Calculated properties

PbSi2CGe2 [P3m1], +0.8% biaxial strain in the (0001) plane; rVV10; relative change in the (0001) interplanar spacing: -0.069 %